First-principles data

We ran DFT-HSE06 on an atomically thin sheet of HfTiAs2Br2 (biaxial strain ε∥ = +2%) and found that its calculated smallest direct gap is 2.305 eV. When Hf3ZrS6Se2 (Pm) ((001) in-plane biaxial strain of +4.5%, no out-of-plane cell relaxation) is calculated with DFT-HSE06, the calculated smallest direct gap is 1.698 eV. We ran B3LYP on SnSi2O6 (C222) (at 3 GPa) and found that its calculated smallest direct gap is 5.428 eV. When SnSiO4 (C2) (+3% biaxial strain in the (100) plane) is calculated with HSE06@PBE, the calculated smallest direct gap is 4.554 eV. We ran HSE06+D3(BJ) on B4PAsSb2 (Pm) and found that its calculated smallest direct gap is 1.202 eV. We ran HSE06@PBE on MgZnSe2 (P3m1) (uniaxial strain ε = +2.25% along [11-20]) and found that its calculated smallest direct gap is 2.394 eV. When Sc2GaAlO6 (P-6m2) is calculated with GW (G₀W₀@PBE), the calculated smallest direct gap is 5.306 eV. When CsLuC2O6 (C2/c) (5 GPa) is calculated with HSE06@PBE, the calculated smallest direct gap is 6.645 eV. When Al3PAs2 (P3m1) (uniaxial strain ε = -1% along [11-20]) is calculated with AM05, the calculated smallest direct gap is 1.924 eV. When Al4AsSb3 (Cm) ((010) in-plane biaxial strain of +1.5%, no out-of-plane cell relaxation) is calculated with DFT-PBEsol, the calculated smallest direct gap is 0.615 eV. We ran GW (G₀W₀@PBE) on rock-salt sodium bromide and found that its calculated smallest direct gap is 6.403 eV. Experiment gives it a band gap of 7.5 eV (NaCl structure). We ran PBE0@PBE on SrBaZr2O6 (P4/mmm) (+1.5% [100] uniaxial strain, lateral dimensions fixed) and found that its calculated smallest direct gap is 6.081 eV. When GeTi3O8 (R3m) (+1.2% biaxial strain in the (0001) plane) is calculated with GFN1-xTB (tight binding), the calculated smallest direct gap is 3.210 eV. When Pb2ZrHfO6 (Pmm2) (in the unit cell of Pb2ZrTiO6) is calculated with DFT-PBE, the calculated smallest direct gap is 2.713 eV. When HgCdSTe (P3m1) (uniaxial strain ε = +0.75% along [11-20]) is calculated with HSE03 (remark: doubtful: the step to a band edge, which was taken from another method's bands, may not hold here), the calculated smallest direct gap is 0.174 eV. We ran PBE+D3(BJ) on Cd3SSe2 (R3) ((0001)-plane biaxial strain: +2%) and found that its calculated smallest direct gap is 0.686 eV.